First-principles data

Crystal, Case, Functional, Remark, "net GPC (Rh, 300 °C) [atoms/nm²]"
"thermal ALD of Rh on Rh(111) from [RhCl(CO)2]2, then CH3CH2OH", "doses: 10 Pa for 2 s then 100 Pa for 10 s, with 5 s purges", a mean-field microkinetic model on optB88-vdW//rev-vdW-DF2 (worse than guessing on published processes), "this model missed its lab check; the model has no sink for the precursor's carbon, so any that stays limits growth; unlimited, CVD-like growth from an endless supply of gas", 3.9